{"formula": "CuS3Sb", "sg": "R-3, no. 148", "xc": "r2SCAN with spin–orbit coupling", "remark": "The undoped crystal's own electrons and holes change the coefficient by 10 μV/K or more up to 10¹⁸ per cm³ at 300 K, up to 10¹⁹ at 600 K and up to 10²⁰ at 900 K, and the second set's often at heavier doping and lower temperature too. Those values, of which some even have their sign reversed, hang on the gap, and on giving electrons and holes the same relaxation time. r2SCAN usually makes a gap too narrow. HSE06 gives these bands a gap of 0.86 eV", "conductivity-to-relaxation-time ratio (undoped, a direction, 300 K) [×10¹⁸ per Ω m s]": 0.013, "conductivity-to-relaxation-time ratio (undoped, a direction, 600 K) [×10¹⁸ per Ω m s]": 0.55, "conductivity-to-relaxation-time ratio (undoped, a direction, 900 K) [×10¹⁸ per Ω m s]": 2.6, "conductivity-to-relaxation-time ratio (undoped, c direction, 300 K) [×10¹⁸ per Ω m s]": 0.0036, "conductivity-to-relaxation-time ratio (undoped, c direction, 600 K) [×10¹⁸ per Ω m s]": 0.11, "conductivity-to-relaxation-time ratio (undoped, c direction, 900 K) [×10¹⁸ per Ω m s]": 0.39}
{"formula": "Al2NiS4", "sg": "P4_122, no. 91", "case": "300 K", "xc": "r2SCAN", "phonon thermal conductivity [W/m-K]": 13, "isotopically pure lattice thermal conductivity [W/m-K]": 13, "lattice thermal conductivity at a grain size of 100 nm [W/m-K]": 5.4, "lattice contribution to the thermal diffusivity [mm²/s]": 6.2, "isochoric heat capacity Cv [MJ/(m³ K)]": 2.05, "heat-capacity-weighted anharmonic linewidth (% of frequency)": 0.85}
{"formula": "Rb2Pt3S4", "sg": "Fmmm", "case": "at 300 K", "xc": "r2SCAN+rVV10", "median group speed of heat-carrying modes in the direction of poorest heat conduction [km/s]": 0.82, "median relaxation time τ of the heat carriers in the most thermally resistive direction [ps]": 14}
{"formula": "bertrandite Be4H2O9Si2", "xc": "r2SCAN", "wavenumber ν̃ of the most intense IR line [cm-1]": 931, "integrated molar absorption coefficient of the strongest IR band [km/mol]": 1166, "total intensity of the IR-active modes [km/mol]": 12822, "maximum polar LO phonon wavenumber [cm-1]": 3734}
{"formula": "Ge2PtS2Te2", "sg": "C2/m, no. 12", "case": "300 K", "xc": "r2SCAN+rVV10", "phonon thermal conductivity [W/m-K]": 11, "isotopically pure lattice thermal conductivity [W/m-K]": 11, "lattice thermal conductivity at a grain size of 100 nm [W/m-K]": 5.7, "lattice contribution to the thermal diffusivity [mm²/s]": 6.6, "isochoric heat capacity Cv [MJ/(m³ K)]": 1.64, "heat-capacity-weighted anharmonic linewidth (% of frequency)": 0.65}
{"formula": "AuCoO2", "sg": "R-3m, no. 166", "case": "600 K", "xc": "r2SCAN+U", "cutoff frequency for 50% of the phonon heat transport in 100 nm grains [cm-1]": 191, "cutoff frequency for 90% of the phonon heat transport in 100 nm grains [cm-1]": 339}
{"formula": "Cd2Te3Zn", "sg": "Cc, no. 9", "xc": "r2SCAN+rVV10 and r2SCAN", "wavenumber ν̃ of the most intense IR line [cm-1]": 145, "integrated molar absorption coefficient of the strongest IR band [km/mol]": 145, "total intensity of the IR-active modes [km/mol]": 766, "maximum polar LO phonon wavenumber [cm-1]": 190}
{"formula": "Ag2HgSnS4", "sg": "I-42m", "xc": "r2SCAN with spin–orbit coupling", "remark": "The undoped crystal's own electrons and holes change the coefficient by 10 μV/K or more up to 10¹⁹ per cm³ at 600 K and up to 10²⁰ at 900 K, and the second set's often at heavier doping and lower temperature too. Those values, of which some even have their sign reversed, hang on the gap, and on giving electrons and holes the same relaxation time. r2SCAN usually makes a gap too narrow. HSE06 gives these bands a gap of 0.96 eV", "Sa (undoped, 300 K) [uV/K]": -389, "Sa (undoped, 600 K) [uV/K]": -186, "Sa (undoped, 900 K) [uV/K]": -123, "c-axis Seebeck coefficient αc (undoped, T = 300 K) [uV/K]": -360, "c-axis Seebeck coefficient αc (undoped, T = 600 K) [uV/K]": -173, "c-axis Seebeck coefficient αc (undoped, T = 900 K) [uV/K]": -119}
{"formula": "Ca2F6Sr", "sg": "I4/mmm, no. 139", "case": "600 K", "xc": "r2SCAN", "heat-carrier mean free path (median) [nm]": 5.5, "median vg of heat-carrying phonons [km/s]": 3.1, "median heat-carrier lifetime [ps]": 1.9}
{"formula": "chalcopyrite As2MgSn", "case": "valence-band holes", "xc": "r2SCAN with spin–orbit coupling", "remark": "The undoped crystal's own electrons and holes change the coefficient by 10 μV/K or more up to 10¹⁸ per cm³ at 900 K, and the second set's often at heavier doping and lower temperature too. Those values hang on the gap, and on giving electrons and holes the same relaxation time. r2SCAN usually makes a gap too narrow. HSE06 gives these bands a gap of 1.25 eV", "(S²σ/τ)_max at T = 300 K subject to abs(S) ≥ 100 μV/K [×10¹⁰ W/(m K² s)]": 7.9, "(S²σ/τ)_max at T = 600 K subject to abs(S) ≥ 100 μV/K [×10¹⁰ W/(m K² s)]": 30}
{"formula": "AsCdPSn", "sg": "Cc, no. 9", "xc": "r2SCAN+rVV10 and r2SCAN", "elastic constant C44 [GPa]": 38.9, "elastic constant C55 [GPa]": 38.9, "elastic constant C66 [GPa]": 18.4, "elastic constant C15 [GPa]": -0.5, "elastic constant C25 [GPa]": 0.9, "elastic constant C35 [GPa]": -0.4}
{"formula": "AuI4Li", "sg": "P2_1/c, no. 14", "xc": "HSE06", "high-frequency dielectric constant": 6.75, "index of refraction": 2.60, "birefringence": 0.563, "below-gap reflectance": 0.197, "electronic polarizability volume [Å³ per formula unit]": 31.3}
{"formula": "Ca2O8W3", "sg": "Cm, no. 8", "xc": "HSE06 with spin–orbit coupling", "S_undoped(900 K) with DOS scattering [uV/K]": -33}
{"formula": "Ga2SnTe", "sg": "I-42d, no. 122", "xc": "r2SCAN with spin–orbit coupling", "remark": "The undoped crystal's own electrons and holes change the coefficient by 10 μV/K or more up to 10¹⁹ per cm³ at 600 K and up to 10¹⁹ at 900 K, and the second set's often at heavier doping and lower temperature too. Those values, of which some even have their sign reversed, hang on the gap, and on giving electrons and holes the same relaxation time. r2SCAN usually makes a gap too narrow. HSE06 gives these bands a gap of 0.56 eV", "S_undoped(300 K) with DOS scattering [uV/K]": -312, "S_undoped(600 K) with DOS scattering [uV/K]": -147, "S_undoped(900 K) with DOS scattering [uV/K]": -112}
{"formula": "Ca2O6SbY", "sg": "Pc, no. 7", "xc": "r2SCAN", "NLO coefficient d_powder [pm/V]": 1.09, "d_max for E(2ω) ∥ E(ω) [pm/V]": 1.63, "Miller's rule coefficient Δ [pm/V]": 0.057}
{"formula": "HgCd7Te8", "sg": "F-43m", "xc": "r2SCAN with spin–orbit coupling", "remark": "The undoped crystal's own electrons and holes change the coefficient by 10 μV/K or more up to 10¹⁸ per cm³ at 900 K, and the second set's often at heavier doping and lower temperature too. Those values hang on the gap, and on giving electrons and holes the same relaxation time. r2SCAN usually makes a gap too narrow. HSE06 gives these bands a gap of 1.00 eV", "intrinsic carrier concentration at 600 K [cm^-3]": 1.8e+16, "intrinsic carrier concentration at 900 K [cm^-3]": 3e+17}